Calculated properties

- the reaction CH2C(CH)CH2* → CH2C(C)CH2* + H* on Mo(111): harmonic transition-state theory on rev-vdW-DF2 (remark: this method missed its lab check on barriers) log10 of the forward rate constant in s⁻¹ (200 °C) 10.8, log10 of the forward rate constant in s⁻¹ (300 °C) 11.2, log10 of the forward rate constant in s⁻¹ (400 °C) 11.4, log10 of the backward rate constant in s⁻¹ (300 °C, per site at unit coverages) 5.6
- bixbyite indium sesquioxide, vacancy on O's site, neutral, defect concentration 1 × 10²⁰ cm⁻³: PBEsol (partly with r2SCAN force constants) + T-matrix and Boltzmann transport (remark: the same calculation in r2SCAN missed its lab check; a lower structure may have been missed; this charge state may not be the stable one) reduction of the lattice thermal conductivity at 300 K 30 %, added thermal resistivity at 300 K 34 m K/kW
- w-AlN with 41.7% Sc on the cation sublattice, ordered as complete columns parallel to c, σ = 0, Al28Sc20N48 supercell, monodomain: DFT-r2SCAN piezoelectric constant d33 29.9 pm/V, piezoelectric constant d31 -10.4 pm/V, piezoelectric constant d15 -2.0 pm/V, piezoelectric constant d33,f of a clamped film (along c) 15.16 pm/V
- non-crystalline InGaZnO4, Ga atom (bonded to 4 O; 2.90 Å from the defect) at an O vacancy (charge +2; the missing O was bonded to 1 Ga and 2 Zn; nearest metals Zn at 2.6 Å, Zn at 2.8 Å, Zn at 2.9 Å, Ga at 2.9 Å and Ga at 3.5 Å): DFT-r2SCAN (remark: such values missed their lab check; a learned potential made the glass) quadrupole coupling C_Q of ⁷¹Ga -33.5 MHz, field-gradient asymmetry η 0.77
- vacancy-compensated Pbcn-HfO2 containing 12.5 at.% Al and 6.25 at.% Ce on a cation basis with 3.12% of its O sites empty, no applied stress, one SQS realization with cell contents Hf26Al4Ce2O62: r2SCAN+rVV10 (remark: not checked against measurements) energy relative to the polar Pca21 phase 47.5 meV per formula unit
- one Ga atom on free-standing monolayer 1T-HfS2 with two S vacancies, one in each face and as close as they can be: HSE06+rVV10 on r2SCAN+rVV10 geometries (remark: not checked against measurements; may not be converged; assumes that the spin changes freely) barrier to pass through the sheet from where it lands 0.15 eV
- the reaction SiClCH2CHCH2* → SiCH2CHCH2* + Cl* on Ni/Si-terminated NiSi(111): harmonic transition-state theory on r2SCAN+rVV10//rev-vdW-DF2 (remark: the same calculation in rev-vdW-DF2 missed its lab check on barriers; the surface itself rearranges) log10 of the forward rate constant in s⁻¹ (200 °C) 10.2, log10 of the forward rate constant in s⁻¹ (300 °C) 10.6, log10 of the forward rate constant in s⁻¹ (400 °C) 10.9
- o-hafnium dioxide in Pca2_1, Al replacing Hf (Al_Hf), charge 0, spin 1/2, about C1 symmetry, nucleus: O with 1 Al at 1.97 Å and 2 Hf at 2.36 to 2.44 Å, with the most spin: r2SCAN on HSE06 geometries (remark: a lower, rearranged state exists; the electron may be partly the host's own) quadrupole coupling eQVzz/h of ¹⁷O -11.7 MHz, net spin on the atom (in its Voronoi cell) 0.742 electrons
- amorphous In-Ga-Zn oxide (In:Ga:Zn = 1:1:2), Zn atom (bonded to 4 O at 1.92 to 2.01 Å), defect-free, quenched sample 1: r2SCAN with semicore states (remark: such values missed their lab check; a learned potential made the glass) quadrupole coupling C_Q of ⁶⁷Zn 20.2 MHz
- a-In–Ga–Zn–O with cation ratio In:Ga:Zn = 5:1:3, In atom (neighbours O at 2.11, 2.14, 2.21, 2.25 and 2.27 Å; H at 2.00 Å; nearest metal Ga at 3.19 Å; 2.0 Å from the defect) at interstitial H (charge -1; as H on metal; nearest metals In at 2.0 Å, In at 2.1 Å, In at 2.3 Å, Zn at 2.8 Å and Ga at 3.4 Å): r2SCAN ΔSCF (remark: not checked against measurements; a learned potential made the glass; usually not the lowest form at this charge; without the cell's charged background, about 0.2 eV higher per unit of positive charge) core-level In 3d binding-energy shift (relative to its element's mean in the defect-free film) 0.00 eV
- reaction Ru(acac)3* + O* → Ru(acac)2* + CH3C(O)2CHC(CH3)O* on Ru(10-11), acac: acetylacetonate: harmonic transition-state theory on optB88-vdW//rev-vdW-DF2 (remark: the same calculation in rev-vdW-DF2 missed its lab check on barriers; close to its periodic image, so may depend on the cell's size; the barrier may be far too high, as the path may not begin at the reactant's lowest pose; only an estimate, as no saddle converged) log10 of the forward rate constant in s⁻¹ (200 °C, per site at unit coverages) -10.7, log10 of the forward rate constant in s⁻¹ (300 °C, per site at unit coverages) -6.2, log10 of the forward rate constant in s⁻¹ (400 °C, per site at unit coverages) -3.1, log10 of the backward rate constant in s⁻¹ (300 °C, per site at unit coverages) -2.8
- clean Ge(001)-2×1, reaction SiH4(g) → SiH3* + H* (dissociative adsorption) at the two atoms of one dimer (bare Ge and bare Ge), 2.56 nm² cell: HSE06-D3(BJ)//r2SCAN+rVV10 (remark: r2SCAN+rVV10 missed its lab check on barriers) activation barrier (from the adsorbed state) 0.68 eV, transition-state energy (relative to the separated reactants) 0.20 eV, reverse barrier 1.80 eV, overall barrier (largest rise from any state to a later one) 0.68 eV